DFT results

| compound | symmetry | case | functional | remark | result |
|---|---|---|---|---|---|
| MoSe2 | - | two-dimensional (2D) nanosheet, two monolayers stacked with a 180° twist, selenium above selenium | rev-vdW-DF2 | - | computed minimum direct band gap 1.512 eV |
| InPN2 | - | sheet, two layers, turned 180°, N over N | PBE+D3 | doubtful | work function 4.2 eV |
| BrCl2CsSn | P4/mmm | - | PBEsol | - | elastic stiffness coefficient c44 4.55 GPa; Γ-point frequency of the computational cell's topmost phonon branch 74.36 1/cm |
| GaSe | - | two-dimensional (2D) nanosheet, bilayer, 180° twist, Se on top of Ga | HSE06 | - | computed bandgap energy 2.5 eV |
| Ti2Pt2GeSi | P-4m2 | - | BLYP | doubtful: it includes the strain energy of another functional's geometry | E_form -0.9 eV per atom |
| As2CdMgP2Si2 | C2 | superlattice period 1 + 1 | r2SCAN | - | mean atomic volume 22 Å³/atom |
| Al2GaInO6 | Pm | superlattice period 2 + 2 | optB86b-vdW | doubtful: it includes the strain energy of another functional's geometry | E_form -2.5 eV per atom |
| NbWS2Se2 | Pm | 1 + 1 superlattice | GFN1-xTB (tight binding) | - | bulk modulus B 65 GPa |